Computed values

When RuCuAl4 [P4/mmm] is calculated with PET-OMAD-S (machine-learned potential), the elastic stiffness c44 is 41.92 GPa, the Poisson's ratio (Voigt–Reuss–Hill average) is 0.334, the polycrystalline P-wave velocity is 5.774 km/s, the isotropic aggregate VS is 2.880 km/s and the θD^el is 380.6 K.